Simulation summary

amorphous Al2O3 surface with an OH density of 7.2 nm⁻², reaction pyrrole → NC4H4* + H* (by N-H scission), 1.11 nm² cell, gas at 10 Pa by transition-state theory on HSE06-D3(BJ)//r2SCAN+rVV10 (remark: r2SCAN+rVV10 missed its lab check on sticking probabilities; includes a surface proton's move; one patch of a glass that a learned potential made; the slab has a lower form; with estimated vibrations) → log10 of the first-order rate constant for reaction of the adsorbed species, in s⁻¹, at 250 °C -1.5
ZnO (P63mc) with Ge on 6.25% of the Zn sites (2.6×10²¹ cm⁻³), periodic array of neutral dopants, at the undoped r2SCAN lattice, no spin-orbit coupling by LAK on r2SCAN geometries (remark: not checked against measurements) → calculated mean energy of the in-gap dopant band (VBM = 0) 0.87 eV, calculated energy of the in-gap impurity band bottom with respect to the valence band edge 0.25 eV, calculated E_top − E_VBM for the impurity band in the gap 1.06 eV, degree of filling of the impurity band in the forbidden gap 100 %, dopant (Ge) contribution to the in-gap defect band 24 %, fraction of the in-gap impurity band localized on the nearest neighbors of Ge 51 %
Si–O bond cleavage in Si(OH)3-OAs(OH)2 (a cluster model of As-doped oxide) by OH⁻ in aqueous solution, 3 further explicit waters, etchant at 1 mol/L, associative path by PBE0-D3(BJ)/SMD//B3LYP-D4 (remark: this method missed its lab check) → activation free energy at 25 °C (largest rise from the reactants or any earlier minimum) 45.4 kJ mol⁻¹, log10(k_Eyring/s⁻¹) per bond at 25 °C with 1 mol/L etchant 4.8
amorphous HfO2 surface with an OH density of 6.7 nm⁻², reaction EtOH → OEt* + H* (by O-H scission; EtOH = ethanol), 1.19 nm² cell, gas at 10 Pa by transition-state theory on optB88-vdW//r2SCAN+rVV10 (remark: r2SCAN+rVV10 missed its lab check on sticking probabilities; one patch of a glass that a learned potential made; with estimated vibrations) → log10 of the first-order rate constant for reaction of the adsorbed species, in s⁻¹, at 250 °C 8.3
Gd-doped polar orthorhombic Hf0.5Zr0.5O2 (Pca2₁) with Gd on 12.5% of cation sites and charge-compensating vacancies on 3.12% of O sites, (001) film at -2% biaxial strain, one quasi-random Hf14Zr14Gd4O62 cell, single domain, axis 1 the long one and 3 along the polarization as counted from fluorite by PBEsol (remark: not checked against measurements) → stiffness matrix element C11 374 GPa, stiffness matrix element C22 375 GPa, stiffness matrix element C33 399 GPa, stiffness matrix element C23 149 GPa, stiffness matrix element C13 138 GPa, stiffness matrix element C12 184 GPa
InP (space group F-43m), N on P's site at the coherent twin boundary on (111), a rotation twin, charge 0 by HSE06 on r2SCAN geometries (VASP) (remark: not checked against measurements) → segregation energy at the site closest to the fault plane (negative = bound) -0.016 eV
OH-terminated amorphous SiO2 (4.1 OH nm⁻²), C atom (in C6H16NSi; bonded to 3 H and C; one of 2 alike) of the adsorbed product of the step O-H* + SiMe3(NEt2) → O-SiMe2(NEt2)* + CH4, coverage 0.69 per nm² by r2SCAN+rVV10 (remark: one small patch, and a learned potential made the glass; the surface is metastable, as it has a lower form; the product may have lower forms) → bond length d(C-H) 1.09 Å, bonded C–C distance 1.52 Å, height along the surface normal, measured from the adsorbate-free slab's topmost heavy atom -0.5 Å
an isolated pair of neutral He and Al atoms, lowest electronic state found, spin-unrestricted by scalar-relativistic r2SCAN → N↑ − N↓ at 2 Å separation 1, N↑ − N↓ at 2.2 Å separation 1, N↑ − N↓ at 2.4 Å separation 1, N↑ − N↓ at 2.6 Å separation 1, N↑ − N↓ at 2.8 Å separation 1